Compound & Space group & Functional & Formation energy [eV/atom] \\
\hline
Zn2EuP2 & P-3m1 & PBE0 & -0.83 \\